| formula | symmetry | case | functional | remark | conduction band minimum below the vacuum level [eV] |
|---|---|---|---|---|---|
| GeS2Se2Sn | #11 | two-dimensional crystal, 1-layer-thick film | HISS | doubtful | 5.67 |
| PdPbF6 | R-3m | (11-20) surface, 11.0 Å film | r²SCAN+rVV10 | - | 7.18 |